Computed values

compound & space group & case & theory & remark & result & experiment \\
\hline
face-centered cubic platinum & - & at 6 GPa & revTPSS & - & DOS near E_F (about ±0.2 eV) 1.700 states/eV per atom; average v_F 4.490 10⁵ m/s; unscreened plasma energy averaged over polarisation directions 9.062 eV; bulk resistivity × MFP, directional mean 3.463 10⁻¹⁶ Ω m² & Pt (Fm-3m) at ambient pressure: plasma energy 6.6 eV (300 K, infrared Drude fit) \\
HfTaW2Si4 & Pmmm & - & DFT-r2SCAN & - & DOS near E_F (about ±0.2 eV) 0.449 states/eV per atom & - \\
cadmium silicon diarsenide & P3m1 & - & DFT (LDA) & - & DOS near E_F (about ±0.2 eV) 0.378 states/eV per atom; average v_F 4.004 10⁵ m/s & - \\
BiNb2S4Sb & P-3m1 & +1% biaxial strain in the (0001) plane, other dimensions held & DFT-PBE & doubtful & DOS near E_F (about ±0.2 eV) 0.232 states/eV per atom & - \\
Ag-Cu-Sn compound Ag2CuSn & P3m1 & at 5 GPa & vdW-DF-C09 & - & DOS near E_F (about ±0.2 eV) 0.288 states/eV per atom & - \\
gold & Fm-3m & -2.25% biaxial strain in the (001) plane & PBE+D3(BJ) & - & DOS near E_F (about ±0.2 eV) 0.282 states/eV per atom; average v_F 13.56 10⁵ m/s; mean in-plane stress (negative in compression) -2.154 GPa & - \\
NaTiSSe & Pmm2 & +2% biaxial strain in the (001) plane & DFT (LDA) & - & DOS near E_F (about ±0.2 eV) 0.782 states/eV per atom; spin polarization ratio near the Fermi energy 55.84 %; maximum local spin moment 0.708 Bohr magnetons; elastic strain energy 1.864 meV atom⁻¹; mean in-plane stress (negative in compression) 0.758 GPa & - \\
lanthanum hafnium nitride (LaHfN2) & P4/mmm & - & SCAN & - & DOS near E_F (about ±0.2 eV) 0.238 states/eV per atom; average v_F 8.213 10⁵ m/s & - \\
Hf3N2 & R3m & +0.75% biaxial strain in the (0001) plane & DFT-PBEsol & - & DOS near E_F (about ±0.2 eV) 0.620 states/eV per atom; elastic strain energy 1.948 meV atom⁻¹; mean in-plane stress (negative in compression) 2.842 GPa & - \\
MnZnO2 & P3m1 & - & PBE+U & not the ground state & DOS near E_F (about ±0.2 eV) 0.044 states/eV per atom; spin polarization ratio near the Fermi energy 70.31 %; maximum local spin moment 4.479 Bohr magnetons & - \\
lead zirconium ruthenium oxide (Pb2ZrRuO6) & P4/mmm & - & AM05 & - & DOS near E_F (about ±0.2 eV) 0.432 states/eV per atom; spin polarization ratio near the Fermi energy 5.51 % & - \\
lanthanum yttrium iron oxide (LaYFe2O6) & P4/mmm & - & DFT (LDA) & - & DOS near E_F (about ±0.2 eV) 0.465 states/eV per atom; spin polarization ratio near the Fermi energy -53.77 %; maximum local spin moment 2.729 Bohr magnetons & - \\
ordered W0.5Mo0.5Te2 & - & sheet & DFT-PBEsol & - & DOS near E_F (about ±0.2 eV) 0.186 states/eV per atom; average two-dimensional elastic modulus E_2D 89.32 N/m & - \\
B2C2MnPd3 & P-6m2 & - & DFT (LDA) & - & DOS near E_F (about ±0.2 eV) 0.355 states/eV per atom; spin polarization ratio near the Fermi energy 9.14 %; maximum local spin moment 1.441 Bohr magnetons & - \\
CSi7 & P3m1 & at 3 GPa & SCAN & - & DOS near E_F (about ±0.2 eV) 0.084 states/eV per atom & - \\
titanium cobalt nickel silicide (Ti3Co2NiSi3) & Amm2 & +3% uniaxial strain along [100], other dimensions held & DFT-PBE & - & DOS near E_F (about ±0.2 eV) 0.724 states/eV per atom & - \\